Calculated properties

When a (0001) slab of SrCd<sub>2</sub>As<sub>2</sub> (space group P-3m1) (14.7 Å film) is calculated with revTPSS, the ionization potential is 4.1 eV.